With HSE06, we obtain for Ba1 In8 Ni2 Rh4 Sr1 (P2/m) a D(E) averaged from about 0.4 eV below to about 0.4 eV above E<sub>F</sub> of 0.413 states/eV per atom.